According to r2SCAN, calcium at the tantalum position in TaLaBa2O6 [R-3, #148] (site fraction 1/4) has a substitution energy E_sub of 9.0 eV.